| Crystal | Symmetry | Method | Near-Fermi-level density of states (DOS, window half-width ≈ 0.4 eV) [states/eV per atom] |
|---|---|---|---|
| PtRh₂ | P-3m1, trigonal | TM | 1.525 |
| Zn₄Zr₅Sc | P4/mmm, tetragonal | r2SCAN+D3(BJ) | 0.720 |